DFT results

cubic Sc4Ir7Ge6 [Im-3m], r²SCAN geometry
functional: HSE06 + Boltzmann transport with a constant mean free path
remark: the same calculation in r2SCAN missed its lab check
apparent carrier concentration from the magnitude of the mean Hall coefficient at 295 K: 5.50 ×10²² cm⁻³
Hall mobility μ_H at 295 K per nanometer of mean free path: 0.438 cm²/(V s)

cubic LiCu2Ge [Fm-3m], r²SCAN geometry
functional: LAK + Boltzmann transport with a constant mean free path
remark: the same calculation in r2SCAN missed its lab check
apparent carrier concentration from the magnitude of the mean Hall coefficient at 295 K: 3.80 ×10²² cm⁻³
Hall mobility μ_H at 295 K per nanometer of mean free path: 1.75 cm²/(V s)

tetragonal LaRhGe3 [I4mm], r²SCAN geometry
functional: HSE06 + Boltzmann transport with a constant mean free path
remark: the same calculation in r2SCAN missed its lab check
apparent carrier concentration from the magnitude of the mean Hall coefficient at 295 K: 4.80 ×10²² cm⁻³
Hall mobility μ_H at 295 K per nanometer of mean free path: 0.655 cm²/(V s)

tetragonal Sr2Pb3 [P4/mbm], r²SCAN geometry
functional: r2SCAN + spin-orbit coupling + Boltzmann transport with a constant mean free path
remark: the same calculation in r2SCAN missed its lab check
apparent carrier concentration from the magnitude of the mean Hall coefficient at 295 K: 1.80 ×10²² cm⁻³
Hall mobility μ_H at 295 K per nanometer of mean free path: 1.23 cm²/(V s)

orthorhombic Sr2Bi3 [Pnna], structure relaxed with r2SCAN, axes chosen so that a > b > c
functional: PBEsol + Boltzmann transport with a constant mean free path
remark: the same calculation in r2SCAN missed its lab check; without dispersion, so weakly bound layers or chains may lie too far apart; so anisotropic that a polycrystal's value can lie far from the mean
apparent carrier concentration from the magnitude of the mean Hall coefficient at 295 K: 0.822 ×10²² cm⁻³
Hall mobility μ_H at 295 K per nanometer of mean free path: 1.81 cm²/(V s)

rhombohedral Ti3Ni4 [R-3], r²SCAN geometry
functional: HSE06 + Boltzmann transport with a constant mean free path
remark: the same calculation in r2SCAN missed its lab check
apparent carrier concentration from the magnitude of the mean Hall coefficient at 295 K: 2.05 ×10²² cm⁻³
Hall mobility μ_H at 295 K per nanometer of mean free path: 1.75 cm²/(V s)

Rb2LaNb2O7 [Cmcm], r2SCAN structure, axes c < b < a
functional: r2SCAN + spin-orbit coupling + Boltzmann transport with a constant mean free path
remark: the same calculation in r2SCAN missed its lab check; the mean Hall coefficient's sign depends on the scattering that is assumed; may not be converged; so anisotropic that a polycrystal's value can lie far from the mean; numerically unsure, as it hardly conducts in one direction
apparent carrier concentration from the magnitude of the mean Hall coefficient at 295 K: 0.290 ×10²² cm⁻³

hexagonal SnNb3S6 [P6_322], r²SCAN geometry
functional: r2SCAN + Boltzmann transport with a constant mean free path
remark: this method missed its lab check; so anisotropic that a polycrystal's value can lie far from the mean
apparent carrier concentration from the magnitude of the mean Hall coefficient at 295 K: 0.582 ×10²² cm⁻³
Hall mobility μ_H at 295 K per nanometer of mean free path: 2.89 cm²/(V s)

cubic Li2PtSb [F-43m], r²SCAN geometry
functional: HSE06 + Boltzmann transport with a constant mean free path
remark: the same calculation in r2SCAN missed its lab check
apparent carrier concentration from the magnitude of the mean Hall coefficient at 295 K: 2.45 ×10²² cm⁻³
Hall mobility μ_H at 295 K per nanometer of mean free path: 2.19 cm²/(V s)

tetragonal Li2CuSn2 [I4_1/amd], r²SCAN geometry
functional: HSE06 + Boltzmann transport with a constant mean free path
remark: the same calculation in r2SCAN missed its lab check
apparent carrier concentration from the magnitude of the mean Hall coefficient at 295 K: 1.14 ×10²² cm⁻³
Hall mobility μ_H at 295 K per nanometer of mean free path: 3.07 cm²/(V s)

cubic Li2AuBi [F-43m], r²SCAN geometry
functional: r2SCAN + Boltzmann transport with a constant mean free path
remark: this method missed its lab check; the lattice has imaginary phonons at 295 K in one or more functionals; the bands' parts of the mean Hall coefficient nearly cancel, so unequal scattering could change even its sign
apparent carrier concentration from the magnitude of the mean Hall coefficient at 295 K: 0.788 ×10²² cm⁻³
Hall mobility μ_H at 295 K per nanometer of mean free path: 2.03 cm²/(V s)

hexagonal Hf2S [P6_3/mmc], r²SCAN geometry
functional: r2SCAN + spin-orbit coupling + Boltzmann transport with a constant mean free path
remark: the same calculation in r2SCAN missed its lab check
apparent carrier concentration from the magnitude of the mean Hall coefficient at 295 K: 0.635 ×10²² cm⁻³
Hall mobility μ_H at 295 K per nanometer of mean free path: 3.99 cm²/(V s)

trigonal PdTe2 [P-3m1], r²SCAN geometry
functional: r2SCAN + spin-orbit coupling + Boltzmann transport with a constant mean free path
remark: the same calculation in r2SCAN missed its lab check; without dispersion, so weakly bound layers or chains may lie too far apart
apparent carrier concentration from the magnitude of the mean Hall coefficient at 295 K: 1.30 ×10²² cm⁻³
Hall mobility μ_H at 295 K per nanometer of mean free path: 3.25 cm²/(V s)

tetragonal LuZnSn2 [P4/nmm], r²SCAN geometry
functional: r2SCAN + spin-orbit coupling + Boltzmann transport with a constant mean free path
remark: the same calculation in r2SCAN missed its lab check
apparent carrier concentration from the magnitude of the mean Hall coefficient at 295 K: 2.16 ×10²² cm⁻³
Hall mobility μ_H at 295 K per nanometer of mean free path: 1.89 cm²/(V s)

Heusler LuNi2Sn [Fm-3m], r2SCAN structure
functional: LAK + Boltzmann transport with a constant mean free path
remark: the same calculation in r2SCAN missed its lab check
apparent carrier concentration from the magnitude of the mean Hall coefficient at 295 K: 2.25 ×10²² cm⁻³
Hall mobility μ_H at 295 K per nanometer of mean free path: 2.00 cm²/(V s)

monoclinic CoGe, r2SCAN-relaxed structure, b < c < a
functional: LAK + Boltzmann transport with a constant mean free path
remark: the same calculation in r2SCAN missed its lab check; so anisotropic that a polycrystal's value can lie far from the mean
apparent carrier concentration from the magnitude of the mean Hall coefficient at 295 K: 14.5 ×10²² cm⁻³
Hall mobility μ_H at 295 K per nanometer of mean free path: 0.355 cm²/(V s)